First-principles data

compound & space group & case & functional & remark & result \\
\hline
bixbyite indium oxide & Ia-3, No. 206 & point defect Ni_In, In sublattice position coordinated by 6 O atoms, mean separation 2.18 Å, total spin magnetization 0 μB (charge state +1), 1 μB (charge state 0) & DD-r2SCAN & a lower electronic state was found; such values missed their lab check & energy released on relaxing charge state +1 from the equilibrium geometry of charge state 0 to its own 1.17 eV; Huang–Rhys S of the final charge state +1 after a vertical transition at the geometry of charge state 0 25; effective vibrational energy ħΩ of the charge +1 state along the +1/0 configuration coordinate 43 meV; energy released on relaxing charge state 0 from the equilibrium geometry of charge state +1 to its own 1.17 eV; Huang–Rhys S of the final charge state 0 after a vertical transition at the geometry of charge state +1 30; effective vibrational energy ħΩ of the charge 0 state along the +1/0 configuration coordinate 35 meV \\
a-InGaO (In:Ga = 1:5) & - & O atom (bonded to 3 Ga; 3.64 Å from the defect) at interstitial H (charge +1; as a hydroxyl; nearest metals Ga at 2.4 Å, Ga at 2.5 Å, In at 2.7 Å, Ga at 2.8 Å and Ga at 3.0 Å) & r²SCAN & such values missed their lab check; a learned potential made the glass & ¹⁷O C_Q 3.88 MHz; asymmetry ηQ of the quadrupole coupling tensor 0.46 \\
H-passivated Si(001)-(2×1) with +1.5% biaxial in-plane strain & - & reaction Ge2H6(g) + H* → GeH3* + GeH4(g) (exchange with a surface group; the molecule's Ge atom gives one of its own H atoms to the leaving group, and takes the surface's) at a surface Si atom, 2.44 nm² surface cell & transition-state theory on r2SCAN+rVV10 & not checked against measurements & log10 r (r in s⁻¹ per free site), from the gas phase at 1 Torr and 400 °C -6.6; log10 r (r in s⁻¹ per free site), from the gas phase at 1 Torr and 600 °C -4.2; log10 r (r in s⁻¹ per free site), from the gas phase at 1 Torr and 800 °C -2.7; log10 r (r in s⁻¹ per free site), from the gas phase at 1 Torr and 1000 °C -1.7; log10 of the rate constant in s⁻¹ from the adsorbed state at 400 °C 2.0; log10 of the rate constant in s⁻¹ from the adsorbed state at 600 °C 4.7 \\
monoclinic P21/c HfO2 with 3.12% Sn substitution on the cation sublattice and 3.12% uncompensated vacancies on the O sublattice & - & stress-free, Hf31SnO62 SQS supercell, one configuration & PBEsol & not checked against measurements & calculated VBM–CBM gap (counting any defect levels) 1.72 eV \\
a-InZnO (In:Zn = 1:1) & - & O atom (bonded to 2 In and 2 Zn; to 1 In and 3 Zn without the defect; 3.62 Å from the defect) at interstitial H (charge +1; as a hydroxyl; nearest metals In at 2.3 Å, Zn at 2.5 Å, In at 2.6 Å, In at 2.6 Å and In at 2.9 Å) & r²SCAN & such values missed their lab check; a learned potential made the glass & ¹⁷O C_Q 3.07 MHz; asymmetry ηQ of the quadrupole coupling tensor 0.45 \\
Al(C2H5)2F(a) → Al(C2H5)F(a) + C2H5(a) at the Al-terminated RuAl(100) surface & - & - & rev-vdW-DF2 & this method puts whole depositions too far uphill & ΔEr (each adsorbed species calculated separately) 0.42 eV \\
rutile TiO2 with 2 Al for Ti and 1 O vacancy in 8 formula units & - & lowest arrangement found, (100) film at +2% biaxial strain, space group P1, the ideal rutile cell's axes, single domain at 0 K and fixed strain & r2SCAN+rVV10 with PBEsol's Born charges and ε∞ & this method missed its lab check; r2SCAN+rVV10 missed a lab check of how strain shifts anatase's soft mode; undoped rutile TiO2 comes out much too soft & through-thickness polarization induced by a 1 MV/cm field (polarity with the stronger response) 2.43 μC/cm²; energy-storage density W at 1 MV/cm normal to the film in the softer sense 1.22 J/cm³ \\
pristine Mo(110) & - & O atom (bonded to H and C, and to Mo of the surface) of intact adsorbed BuOH, surface coverage 0.89 nm⁻² & RPBE ΔSCF on r2SCAN+rVV10 geometries & its lab check passed, but had no case like this & O 1s BE (vs. EF, one-point calibration to experiment) 533.44 eV \\
amorphous Si3N4 with surface densities of 4.3 NH2 and 4.3 NH per nm² & - & reaction [C5H7O2]* + Mo(CO)6 → [C5H7O2]Mo(CO)5* + CO at a full inhibitor layer of acetylacetone (enol) (bound by Hacac + NH2* → C5H7O2* + NH3; 3.4 per nm²), lateral cell area 1.16 nm², under 10 Pa of gas & transition-state theory on optB88-vdW//r2SCAN+rVV10 & not checked against measurements; its edge-sharing tetrahedra may be unusually reactive; one patch of a glass that a learned potential made; the slab has a lower form; with estimated vibrations & log10 of the net rate per site in s⁻¹ at 150 °C, ignoring competing reactions -5.9; log10 of the net rate per site in s⁻¹ at 250 °C, ignoring competing reactions -4.7; log10 of the net rate per site in s⁻¹ at 350 °C, ignoring competing reactions -3.8 \\
an adlayer of C2H5 on Al/Ir-terminated IrAl(110) & - & 1.02 nm² cell & rev-vdW-DF2 & - & Φ at 3.9 adsorbates per nm² 4.53 eV; q_Bader per adsorbate (average, 3.9 nm⁻²) -0.20 e; Φ at 4.9 adsorbates per nm² 4.39 eV; q_Bader per adsorbate (average, 4.9 nm⁻²) -0.20 e; Φ at 5.9 adsorbates per nm² 4.36 eV; q_Bader per adsorbate (average, 5.9 nm⁻²) -0.20 e \\
one Mg atom on a free-standing InSe monolayer missing one Se atom from its upper face & - & at the first-order saddle point of the penetration path & r2SCAN+rVV10 & - & E_def(sheet) 2.08 eV \\
SiC (silicon carbide) & F-43m, No. 216 & Ga solute atom at an Si lattice site, coherent TB on (111),, rotation-type twin, total supercell charge -1 & PBEsol on r2SCAN geometries & not checked against measurements & dopant segregation energy at the site closest to the fault plane, taken from the side of the polar fault with the lower dopant energy, negative values meaning segregation is favored -0.016 eV \\